First-principles data

Crystal	Case	Theory	Remark	Result
reaction Sc(Me-amd)* → Sc(CH3NC(CH3)NCH2)* + H* on Sc/Si-terminated ScSi(010) (axes c < a < b)	Me-amd: N,N'-dimethylacetamidinate	harmonic transition-state theory on r2SCAN+rVV10//rev-vdW-DF2	the same calculation in rev-vdW-DF2 missed its lab check on barriers; the barrier may be too low, as DFT didn't follow the whole path	log10(k$_{rev}$/s⁻¹) at 300 °C, per site at unit coverages 4.4
loss of one H atom from adsorbed SiHCH2CHCH2 to the Co/Si-terminated CoSi2(110) surface, leaving SiCH2CHCH2* and H*	-	harmonic transition-state theory on optB88-vdW//rev-vdW-DF2	the same calculation in rev-vdW-DF2 missed its lab check on barriers; the saddle has no imaginary mode on a rigid slab	log10(k$_{rev}$/s⁻¹) at 300 °C, per site at unit coverages 9.8
reaction Al(C2H5)(Cp)* → Al(C2H5)* + (Cp)* on Al-terminated θ-CuAl2(001)	-	harmonic transition-state theory on r2SCAN+rVV10//rev-vdW-DF2	the same calculation in rev-vdW-DF2 missed its lab check on barriers; the saddle has no imaginary mode on a rigid slab	log10(k$_{rev}$/s⁻¹) at 300 °C, per site at unit coverages 8.8
surface decomposition of SiCl$_3$F* to SiCl$_3$* + F* on the Si termination of Mo$_3$Si(110)	-	harmonic transition-state theory on RPBE//rev-vdW-DF2	DFT didn't follow the whole path	log10(k$_{rev}$/s⁻¹) at 300 °C, per site at unit coverages 0.7; log10 of the reactive sticking coefficient at 300 °C -12.8
CCHCHCHC* dissociation into CHCHCHC* and C* on Rh(111) with 4.0 preadsorbed N atoms per nm²	cell cross-section 1.01 nm^2	harmonic transition-state theory on RPBE//rev-vdW-DF2	the layer rearranges into a higher form than its reference, and a lower one may exist	log10(k$_{rev}$/s⁻¹) at 300 °C, per site at unit coverages 6.3
the reaction AlClI* → AlI* + Cl* on Al/Co-terminated CoAl(110)	-	harmonic transition-state theory on RPBE//rev-vdW-DF2	the barrier may be far too high, as the path may not begin at the reactant's lowest pose	log10(k$_{rev}$/s⁻¹) at 300 °C, per site at unit coverages 8.8
surface decomposition of Si$_3$H$_8$* to SiH$_3$SiH$_2$SiH$_2$* + H* on the Si termination of Mo$_5$Si$_3$(110)	-	harmonic transition-state theory on r2SCAN+rVV10//rev-vdW-DF2	the same calculation in rev-vdW-DF2 missed its lab check on barriers; a bond is so stretched that an adsorbate may be little more than its pieces; it probably has a faster way to split; no saddle, as the path falls straight to the products; a reactant or product has no intact minimum; further bonds break past the saddle	log10(k$_{rev}$/s⁻¹) at 300 °C, per site at unit coverages 7.8
decomposition of adsorbed RuO(C$_6$H$_6$) to adsorbed RuO and adsorbed C$_6$H$_6$ on the Ru(10-15) surface	-	harmonic transition-state theory on optB88-vdW//rev-vdW-DF2	the same calculation in rev-vdW-DF2 missed its lab check on barriers	log10(k$_{rev}$/s⁻¹) at 300 °C, per site at unit coverages 7.6
surface reaction between Zn(C$_2$H$_5$)$_2$F* and MoOF$_3$* giving MoO(C$_2$H$_5$)F$_3$* and Zn(C$_2$H$_5$)F* on molybdenum (110)	-	harmonic transition-state theory on r2SCAN+rVV10//rev-vdW-DF2	the same calculation in rev-vdW-DF2 missed its lab check on barriers; the barrier may be far too high, as the path may not begin at the reactant's lowest pose; only an estimate, as no saddle converged	log10(k$_{rev}$/s⁻¹) at 300 °C, per site at unit coverages 3.0
decomposition of surface-bound AlHF to surface-bound AlH and fluorine adatom on Ir(111)	-	harmonic transition-state theory on r2SCAN+rVV10//rev-vdW-DF2	the same calculation in rev-vdW-DF2 missed its lab check on barriers	log10(k$_{rev}$/s⁻¹) at 300 °C, per site at unit coverages 13.1
reaction TiCl4* + SiI3* → TiCl3* + SiClI3* on Si-terminated C49-TiSi2(021) (axes a < c < b)	-	harmonic transition-state theory on optB88-vdW//rev-vdW-DF2	the same calculation in rev-vdW-DF2 missed its lab check on barriers; the surface itself rearranges; close to its periodic image, so may depend on the cell's size; DFT didn't follow the whole path	log10(k$_{rev}$/s⁻¹) at 300 °C, per site at unit coverages 12.0
reaction Al(EtCp)(CH3)2* → Al(CH3)2* + (EtCp)* on Al/Ni-terminated NiAl(110)	-	harmonic transition-state theory on optB88-vdW//rev-vdW-DF2	the same calculation in rev-vdW-DF2 missed its lab check on barriers; no saddle was found on the path	log10(k$_{rev}$/s⁻¹) at 300 °C, per site at unit coverages 8.8; log10 of the reactive sticking coefficient at 300 °C 0.0
reaction Mo((CH3)3CN)(NH)* → Mo((CH3)3CNH)N* on Mo/N-terminated β-Mo2N(001)	-	harmonic transition-state theory on optB88-vdW//rev-vdW-DF2	the same calculation in rev-vdW-DF2 missed its lab check on barriers	log10(k_−1/s⁻¹), reverse step, T = 300 °C -4.3
H$_2$O(a) + I(a) → HI(a) + OH(a) on Al$_3$Ta(110) (Al-terminated)	-	harmonic transition-state theory on RPBE//rev-vdW-DF2	-	log10(k$_{rev}$/s⁻¹) at 300 °C, per site at unit coverages 11.2
reaction Zn(C2H5)(dmap)* → Zn(dmap)* + C2H5* on Cu(111)	dmap: 1-dimethylamino-2-propoxide	harmonic transition-state theory on RPBE//rev-vdW-DF2	-	log10(k$_{rev}$/s⁻¹) at 300 °C, per site at unit coverages 7.3; log10 of the reactive sticking coefficient at 300 °C -12.9
the reaction SiCl3F* → SiCl3* + F* on Si-terminated PtSi(011) (axes b < a < c)	-	harmonic transition-state theory on RPBE//rev-vdW-DF2	-	log10(k$_{rev}$/s⁻¹) at 300 °C, per site at unit coverages -7.4; log10 of the reactive sticking coefficient at 300 °C -15.6
elementary step *NH → *H + *N on the Si-terminated tetragonal MoSi$_2$(112) surface	-	harmonic transition-state theory on rev-vdW-DF2	this method missed its lab check on barriers; the surface itself rearranges	log10(k$_{rev}$/s⁻¹) at 300 °C, per site at unit coverages 2.1
Al(C$_2$H$_5$)$_2$* + ScI$_3$* -> Al(C$_2$H$_5$)$_2$I* + ScI$_2$* on Al/Sc-terminated Al$_3$Sc (111)	-	harmonic transition-state theory on optB88-vdW//rev-vdW-DF2	the same calculation in rev-vdW-DF2 missed its lab check on barriers; an adsorbate has partly split; a lower path, on which other bonds change too, may exist	log10(k$_{rev}$/s⁻¹) at 300 °C, per site at unit coverages 8.0
RuH$_2$(PF$_3$)* dissociation to RuH$_2$* + PF$_3$* on RuAl(100)-Al	-	harmonic transition-state theory on r2SCAN+rVV10//rev-vdW-DF2	the same calculation in rev-vdW-DF2 missed its lab check on barriers; an adsorbate has partly split	log10(k$_{rev}$/s⁻¹) at 300 °C, per site at unit coverages 2.1
the reaction Al(CH3)3Br* + TiBr3* → Al(CH3)2Br* + Ti(CH3)Br3* on Al-terminated Al3Ti(110)	-	harmonic transition-state theory on optB88-vdW//rev-vdW-DF2	the same calculation in rev-vdW-DF2 missed its lab check on barriers; an adsorbate has partly split; close to its periodic image, so may depend on the cell's size; the saddle is only one stage's, and another may be higher; DFT didn't follow the whole path	log10(k$_{rev}$/s⁻¹) at 300 °C, per site at unit coverages 7.7
splitting of adsorbed SiI into iodine and silicon adatoms on the nickel-terminated (100) face of delta-phase Ni$_2$Si (axes chosen so that b < a < c)	-	harmonic transition-state theory on r2SCAN+rVV10//rev-vdW-DF2	the same calculation in rev-vdW-DF2 missed its lab check on barriers; the surface itself rearranges	log10(k$_{rev}$/s⁻¹) at 300 °C, per site at unit coverages 6.9
the reaction SiF2I2* → SiFI2* + F* on Ni/Si-terminated NiSi(111)	-	harmonic transition-state theory on RPBE//rev-vdW-DF2	only an estimate, as no saddle converged	log10(k$_{rev}$/s⁻¹) at 300 °C, per site at unit coverages -8.2; log10 of the reactive sticking coefficient at 300 °C -17.4
SiF$_4$(ads) → SiF$_3$(ads) + F(ads) on CoSi(100) with mixed Co/Si termination	-	harmonic transition-state theory on RPBE//rev-vdW-DF2	DFT didn't follow the whole path	log10(k$_{rev}$/s⁻¹) at 300 °C, per site at unit coverages -1.8; log10 of the reactive sticking coefficient at 300 °C -14.3
reaction Hf(N(CH3)2)2(NH2)* + H* → Hf(N(CH3)2)(NH2)* + HN(CH3)2* on Hf/N-terminated HfN(100)	-	harmonic transition-state theory on r2SCAN+rVV10//rev-vdW-DF2	the same calculation in rev-vdW-DF2 missed its lab check on barriers; the program warned about an electronic state; only an estimate, as no saddle converged	log10(k$_{rev}$/s⁻¹) at 300 °C, per site at unit coverages 5.5